Calculated properties

WVO4 (space group P21/c), no spin | LDA+U | density of states within about 0.4 eV of the Fermi level: 0.396 states/eV per atom
Hg-1223 (HgBa<sub>2</sub>Ca<sub>2</sub>Cu<sub>3</sub>O<sub>8</sub>), biaxially strained by -0.5% in the (001) plane | PBE+D3 (remark: doubtful: the average over energy may be far from the value at the Fermi level itself, and can even change the other way) | density of states within about 0.4 eV of the Fermi level: 0.142 states/eV per atom